Simulation summary

r2SCAN run on amorphous InGaZnO4 cooled from the melt at 270 K/ps, Ga atom (bonded to 4 O; 3.68 Å from the defect) at an O vacancy holding one H (charge +1; as H on metal; the missing O was bonded to 2 In and 1 Ga; nearest metals Ga at 1.5 Å, In at 2.2 Å, In at 2.7 Å, Ga at 3.5 Å and Ga at 3.6 Å) (remark: such values missed their lab check; a learned potential made the glass; the sign means little, as η is near 1) finished: quadrupole coupling C_Q of ⁷¹Ga = -14.6 MHz, field-gradient asymmetry η = 0.98